Calculated properties

* gas-phase protolysis Ir(EtCp)(CO)2 + HI → IrI(CO)2 + EtCpH, EtCpH: 1-ethylcyclopentadiene: r2SCAN-D4//ωB97X-D3(BJ) (remark: the same calculation in ωB97M-V missed its lab check on activation energies) 298 K activation enthalpy for the singlet channel measured from the separated-reactant asymptote 71.2 kJ/mol
* gas-phase reaction Mo(cyclo[CH2CHCHCHCHCHCH])(CO)2 + Si(NH2)(OSiH3)3 → MoH(NHSi(OSiH3)3)(cyclo[CH2CHCHCHCHCHCH])(CO)2, second reactant: a molecular model of an amino group on oxide; surface modeled: silicon oxynitride: PBE0-D3(BJ)//ωB97X-D3(BJ) (remark: not checked against measurements) 298 K activation enthalpy for the singlet channel measured from the separated-reactant asymptote -1.4 kJ/mol
* NiCl2 + SiCl2 → Ni(SiCl3)Cl (insertion, gas phase): ωB97M-V//ωB97X-D3(BJ) (remark: this method missed its lab check on activation energies; spin-contaminated) 298 K activation enthalpy for the singlet channel measured from the separated-reactant asymptote -7.1 kJ/mol
* gas-phase reaction MoOF4 + Si(OCH3)(OSiH3)3 → Mo(OSi(OSiH3)3)(CH3O)F4, second reactant: a molecular model of a methoxy group; surface modeled: silica: ωB97M-V//ωB97X-D3(BJ) (ωB97X-V for some structures) (remark: not checked against measurements) 298 K activation enthalpy for the singlet channel measured from the separated-reactant asymptote 51.8 kJ/mol
* the gas-phase ligand exchange RuH(O)F3 + SiH4 → RuH2(O)F2 + SiH3F: CCSD(T)//ωB97X-D3(BJ) (remark: not checked against measurements; a species has a lower, rearranged form; its basis overbinds saddles with such heavy atoms, so the barrier is probably too low) 298 K activation enthalpy for the singlet channel measured from the separated-reactant asymptote 39.1 kJ/mol
* gas-phase conversion of W(OH)2Cl3 to W(OH)3Cl2 via protonolysis by H2O with release of HCl: ωB97M-V//ωB97X-D3(BJ) (remark: this method missed its lab check on activation energies; the saddle lies below the separated products; strong spin-orbit coupling is left out) Δ‡H at 298 K (doublet PES, referenced to separated reactants) 3.8 kJ/mol
* protolysis Si(CH3)3(N(CH3)2) + CH3SH → Si(CH3)3(SCH3) + HN(CH3)2 (gas phase): PBE0-D3(BJ)//ωB97X-D3(BJ) (remark: the same calculation in ωB97M-V missed its lab check on activation energies; part of the path wasn't followed, so the barrier may be higher) 298 K activation enthalpy for the singlet channel measured from the separated-reactant asymptote 70.8 kJ/mol
* gas-phase conversion of Ta(CH3O)3F2 to Ta(CH3O)4F via protonolysis by CH3OH with release of HF: r2SCAN-D4//ωB97X-D3(BJ) (remark: the same calculation in ωB97M-V missed its lab check on activation energies; the saddle lies below the separated products; a lower saddle may exist) 298 K activation enthalpy for the singlet channel measured from the separated-reactant asymptote -0.2 kJ/mol
* gas-phase conversion of MoOCl2I2 to MoOClI3 via protonolysis by HI with release of HCl: CCSD(T)//ωB97X-D3(BJ) (remark: the same calculation in ωB97M-V missed its lab check on activation energies; its basis overbinds saddles with such heavy atoms, so the barrier is probably too low) 298 K activation enthalpy for the singlet channel measured from the separated-reactant asymptote 26.8 kJ/mol
* gas-phase reaction IrBr3 + NH3 → IrBr2(NH2) + HBr: CCSD(T)//PBE0-D3(BJ) (remark: not checked against measurements; a ground state's spin is unsure; the program warned about an electronic state; the products need a change of spin; the barrier from the reactants' complex may be much higher) one-step activation enthalpy at 298 K relative to the separated reactants 26.9 kJ/mol
* gas-phase abstraction Rh(C2H4)2(acac) + F → Rh(CH3C(O)CHC(CH2)O)(C2H4)2 + HF, acac: acetylacetonate: PBE0-D3(BJ)//ωB97X-D3(BJ) (remark: the same calculation in ωB97M-V missed its lab check on activation energies) Δ‡H at 298 K (doublet PES, referenced to separated reactants) -116.6 kJ/mol
* bimolecular gas-phase exchange Mo(CH2CHCH2)4 + Si2H6 → MoH(CH2CHCH2)3 + CH2CHCH2SiH2SiH3: ωB97M-V//ωB97X-D3(BJ) (remark: not checked against measurements; part of the path wasn't followed, so the barrier may be higher) 298 K activation enthalpy for the singlet channel measured from the separated-reactant asymptote 125.8 kJ/mol
* gas-phase conversion of Ga(C2H5)3 to Ga(C2H5)2(CH3S) via protonolysis by CH3SH with release of C2H6: ωB97M-V//ωB97X-D3(BJ) (remark: this method missed its lab check on activation energies) 298 K activation enthalpy for the singlet channel measured from the separated-reactant asymptote 37.7 kJ/mol
* abstraction Pt(CH3)2(CO)2(g) + CH3(g) → Pt(CH2)(CH3)(CO)2(g) + CH4(g): r2SCAN-D4//ωB97X-D3(BJ) (remark: the same calculation in ωB97M-V missed its lab check on activation energies) Δ‡H at 298 K (doublet PES, referenced to separated reactants) 28.5 kJ/mol
* bimolecular gas-phase exchange SiH2ClCH3 + SiH4 → SiH3Cl + SiH3CH3: CCSD(T)//ωB97X-D3(BJ) (remark: not checked against measurements) 298 K activation enthalpy for the singlet channel measured from the separated-reactant asymptote 277.9 kJ/mol
* the gas-phase protolysis SiH(N(CH3)2)3 + HCl → SiHCl(N(CH3)2)2 + HN(CH3)2: PW6B95-D3(BJ)//ωB97X-D3(BJ) (remark: the same calculation in ωB97M-V missed its lab check on activation energies) 298 K activation enthalpy for the singlet channel measured from the separated-reactant asymptote -2.3 kJ/mol